Simulation summary

formula, symmetry, theory, mean atomic volume [A^3/atom]
rock-salt InSe, #225, LDA, 24.5